Calculated properties

InGa₃N₂As₂ (space group R3m), Si substitutional on N (next to 3 Ga and 1 In), 1 in every 8 substituted | PET-MAD-S 1.6 (machine-learned potential) | substitution energy: 0.47 eV